Task: estimate the DFT-PBEsol result for the point defect Cd$_{Sn}^{×}$ in Cd$_3$Sn$_3$WO$_{12}$ (No. 146) (38-atom cell, from the pure elements) (remark: doubtful).
Answer: formation energy 4.51 eV

Task: estimate the N12 result for the point defect V$_{F}^{×}$ (site 1 of 3) in CsY$_2$F$_7$ (No. 65) (40-atom cell, from the pure elements) (remark: doubtful: it includes the strain energy of another functional's geometry).
Answer: formation energy 7.09 eV

Task: estimate the DFT-r2SCAN result for a neutral P vacancy (site 3 of 7) in Ga5Al2P7 (R3m) (42-atom cell, from the pure elements).
Answer: formation energy 3.95 eV

Q: What does DFT-r2SCAN give for the point defect v$_{O}^{×}$ (next to 2 Ti and 2 V) in ordered V$_2$Hf$_{0.5}$Ti$_{0.5}$O$_5$ (No. 38) (48-atom cell, from the pure elements)?
A: The formation energy is 5.78 eV.